{"formula": "Ti4Ir3", "case": "film, in (10-10) orientation,, thickness: approx. 13 Å", "xc": "DFT (r2SCAN)", "remark": "doubtful: the average over energy may be far from the value at the Fermi level itself, and can even change the other way", "electronic DOS in a window of about ±0.2 eV centered on the Fermi energy [states/eV per atom]": 0.711}